We ran rev-vdW-DF2 on In substituting for one Ni atom 5.2 Å beneath the (100) surface of ferromagnetic Ni and found that its height h of In above the top atoms of the bare surface is -5.13 Å, its deviation of the indium atom from the regular lattice position is 0.07 Å, its In–Ni nearest-neighbour distance is 2.53 Å, its Bader charge on In is 0.50 e, its slab magnetic moment change is -2.2 Bohr magnetons and its Δr_max (host atoms) is 0.16 Å.